Computed values

Task: estimate the DFT-HSE06 result for a neutral C interstitial defect (C(i)) in CaRhN [#131] (24-atom host supercell).
Answer: N(E) within ~0.4 eV of E_F 0.303 states/eV per atom

Task: estimate the DFT-r2SCAN result for neutral Sc on the Ru site (ScRu) in Sc2Ru3Co [#166] (24-atom host supercell).
Answer: N(E) within ~0.4 eV of E_F 0.804 states/eV per atom, spin polarization P close to the Fermi level -13.05 %, total spin magnetic moment of the cell 4.263 μ_B and largest local magnetic moment (spin contribution) 1.460 μ_B

Task: estimate the DFT (LDA) result for a neutral Ba vacancy (VBa) in Ba2SrAu6 [#162] (27-atom host supercell) (remark: doubtful: the average over energy may be far from the value at the Fermi level itself, and can even change the other way).
Answer: N(E) within ~0.4 eV of E_F 0.291 states/eV per atom

Task: estimate the DFT-r2SCAN result for a substitutional Te impurity at the Se site (TeSe) (site 1 of 2) in Y5PtSe4 [#69] (substitution level 1/12).
Answer: N(E) within ~0.4 eV of E_F 0.529 states/eV per atom

Task: estimate the r²SCAN+SOC result for a substitutional Ti impurity at the W site (TiW) (next to 4 Mo and 4 W) in NbW2Mo [#216] (substitution level 1/16).
Answer: N(E) within ~0.4 eV of E_F 0.503 states/eV per atom

Task: estimate the DFT (LDA) result for neutral Si on the Zr site (SiZr) in Zr2Al2Si2C5 [#166] (33-atom host supercell).
Answer: N(E) within ~0.4 eV of E_F 0.154 states/eV per atom

Task: estimate the r²SCAN+SOC result for Si2C [I-4m2].
Answer: N(E) within ~0.4 eV of E_F 0.111 states/eV per atom

Task: estimate the vdW-DF2 result for Ba2YHfO6 [#225].
Answer: N(E) within ~0.4 eV of E_F 0.833 states/eV per atom

Q: What does DFT-r2SCAN give for Ge substituting for Si (5-fold site) in La2VIr4Si3 [P-4m2] (1 in 9)?
A: The N(E) within ~0.4 eV of E_F is 0.578 states/eV per atom, the spin polarization P close to the Fermi level is -6.78 % and the largest local magnetic moment (spin contribution) is 0.955 μ_B.

Task: estimate the DFT-r2SCAN result for Nb substituting for Mo in ZrMoZn4 [F-43m] (1 in 4).
Answer: N(E) within ~0.4 eV of E_F 0.659 states/eV per atom

Task: estimate the DFT-r2SCAN result for AuCuSn2 [#2].
Answer: N(E) within ~0.4 eV of E_F 0.344 states/eV per atom

Task: estimate the DFT-HSE06 result for Ta4GaTe4Se4 [#216].
Answer: N(E) within ~0.4 eV of E_F 0.551 states/eV per atom

Task: estimate the DFT-HSE06 result for TaIrCoAl [#99].
Answer: N(E) within ~0.4 eV of E_F 0.430 states/eV per atom

Q: What does DFT-PBEsol give for a neutral Ga vacancy (VGa) in AgGa2Se4 [#111] (28-atom host supercell)?
A: The N(E) within ~0.4 eV of E_F is 0.382 states/eV per atom.

Task: estimate the DFT-HSE06 result for a substitutional Al impurity at the Sn site (AlSn) (site 1 of 2) in Ba2AuSn3 [#69] (substitution level 1/12).
Answer: N(E) within ~0.4 eV of E_F 0.303 states/eV per atom

Q: What does BEEF-vdW give for HfTi2NbN4 [#99]?
A: The N(E) within ~0.4 eV of E_F is 0.427 states/eV per atom.

Task: estimate the DFT-PBEsol result for Nb6Cr7 [#166].
Answer: N(E) within ~0.4 eV of E_F 1.039 states/eV per atom

Task: estimate the DFT-HSE06 result for Zr2S [#63] (remark: doubtful: the average over energy may be far from the value at the Fermi level itself, and can even change the other way).
Answer: N(E) within ~0.4 eV of E_F 0.348 states/eV per atom

Q: What does DFT-r2SCAN give for Ba substituting for Sr (site 2 of 4) in Sr7Ca3 [P-1] (1 in 21)?
A: The N(E) within ~0.4 eV of E_F is 1.188 states/eV per atom.

Q: What does r²SCAN+SOC give for CaTiSb2 [#166]?
A: The N(E) within ~0.4 eV of E_F is 0.411 states/eV per atom.

Q: What does optB88-vdW give for Mo2Ir5Pt [#38]?
A: The N(E) within ~0.4 eV of E_F is 0.769 states/eV per atom.

Q: What does DFT-PBEsol give for KPrTe4 [#125]?
A: The N(E) within ~0.4 eV of E_F is 1.095 states/eV per atom and the largest local magnetic moment (spin contribution) is 2.050 μ_B.

Q: What does DFT-r2SCAN give for a neutral native Ag interstitial (Ag(i)) in Au5Ag4 [#139] (27-atom host supercell)?
A: The N(E) within ~0.4 eV of E_F is 0.281 states/eV per atom.

Task: estimate the vdW-DF2 result for a neutral Sr vacancy (VSr) in SrRh4P3 [#123] (32-atom host supercell).
Answer: N(E) within ~0.4 eV of E_F 0.397 states/eV per atom

Task: estimate the DFT-r2SCAN result for a substitutional P impurity at the N site (P(N)) (site 2 of 3) in Ti6V2CN3 [#8] (x_P = 11.1%).
Answer: N(E) within ~0.4 eV of E_F 0.632 states/eV per atom

Q: What does r²SCAN+SOC give for BaNiGe [#62]?
A: The N(E) within ~0.4 eV of E_F is 0.571 states/eV per atom.

Q: What does HISS give for a neutral W vacancy (next to 2 Nb and 6 W) in NbW5Mo2 [C2/m] (24-atom cell)?
A: The N(E) within ~0.4 eV of E_F is 0.405 states/eV per atom.

Q: What does LAK give for TiPt4Pd3Si8 [#6]?
A: The N(E) within ~0.4 eV of E_F is 0.346 states/eV per atom.

Q: What does DFT-r2SCAN give for TiNbO4 [#51]?
A: The N(E) within ~0.4 eV of E_F is 0.329 states/eV per atom, the spin polarization P close to the Fermi level is 73.34 % and the largest local magnetic moment (spin contribution) is 0.324 μ_B.

Task: estimate the rev-vdW-DF2 result for MoPt2Si3 [Pmc21].
Answer: N(E) within ~0.4 eV of E_F 0.218 states/eV per atom

Q: What does DFT-PBEsol give for Au2Ag8Zn [#12]?
A: The N(E) within ~0.4 eV of E_F is 0.264 states/eV per atom.

Task: estimate the DFT-r2SCAN result for a neutral Pd vacancy (VPd) in RuPt4Pd [#123] (54-atom host supercell).
Answer: N(E) within ~0.4 eV of E_F 1.230 states/eV per atom